Simulation summary

Calculations on Ta₄BC in I422 with PBEsol (remark: doubtful) yield an alloy formation enthalpy from the I4/mcm parent compounds Ta₂B and Ta₂C of 1.263 meV atom⁻¹.